When V₂CrNi₆ (C2/m) is calculated with r2SCAN, the mean Bader charge on vanadium atoms is 1.06 e, the mean Bader charge on chromium atoms is 0.57 e and the mean Bader charge on nickel atoms is -0.45 e.
When HfTi₂AlN (P4/mmm) is calculated with r2SCAN, the mean Bader charge on hafnium atoms is 1.06 e, the mean Bader charge on titanium atoms is 1.10 e, the mean Bader charge on aluminum atoms is -1.19 e and the mean Bader charge on nitrogen atoms is -2.07 e.
We ran r2SCAN on BaAsTeO₆ (P312) and found that its mean Bader charge on barium atoms is 1.71 e, its mean Bader charge on arsenic atoms is 2.82 e, its mean Bader charge on tellurium atoms is 2.77 e and its mean Bader charge on oxygen atoms is -1.22 e.
When C₁₃H₇Cl₃O₃ (P-1) is calculated with r2SCAN+rVV10, the mean Bader charge on carbon atoms is 0.26 e, the mean Bader charge on hydrogen atoms is 0.08 e, the mean Bader charge on oxygen atoms is -1.17 e and the mean Bader charge on chlorine atoms is -0.15 e.